[r2SCAN] monoclinic potassium thallium tin oxide K₂Tl₂SnO₆ (space group C2/m): ΔE_hull = 5 meV/atom, cohesive energy = 3.75 eV/atom, mass density = 6.46 g/cm3, formation enthalpy with spin-orbit coupling = -1.354 eV/atom